First-principles data

## La-doped tetragonal (P42/nmc) ZrO$_2$ with La on 6.25% of cation sites and compensating vacancies on 1.56% of O sites, clamped to the polar phase's (001) plane at -3% biaxial strain, in its own lowest orientation, one quasi-random Zr30La2O63 cell
r2SCAN+rVV10 results
remark: this method missed its lab check; functionals disagree widely
mean static relative permittivity at constant strain: 43.3
out-of-plane static dielectric constant at fixed strain, with the fourfold axis along the film normal: 19.8
lowest principal low-frequency permittivity at constant strain, electronic plus ionic: 19.8
median principal value of the static relative permittivity tensor, constant strain: 49.1
largest eigenvalue of the static dielectric tensor at fixed strain: 61.1

## single tungsten adatom on tungsten (110) with copper on a quarter of the top-layer lattice sites
RPBE results
remark: the same calculation in r2SCAN+rVV10 missed its lab check on metal adatoms; the added element's arrangement is assumed
atomic adsorption energy with respect to the isolated atom (negative means binding): -6.389 eV

## monoclinic HfO$_2$, Os incorporated on the Hf sublattice (Os$_\text{Hf}$), net spin 2 μB at charge +2 and 3 μB at charge +1
HISS results
remark: a lower electronic state was found; the carrier changes its orbital on the way; the host also self-traps holes; such barriers missed their lab check, and real ones can be far lower
E$_b$ (Marcus), hole capture, q = +1: 0.00 eV

## amorphous Si$_{44}$O$_{66}$ cell representing SiOₓ at x = 1.5, reaction Si-Si + NH3 → Si-NH2 + H-Si of one molecule with one Si-Si bond, lowest found in a search over such bonds
r2SCAN+rVV10 results
remark: barely checked against measurements; the glass is a bond-switching model; probably about 0.2 eV too low, to judge by coupled cluster on molecules
transition-state energy relative to the gas-phase molecule and pristine glass: 0.92 eV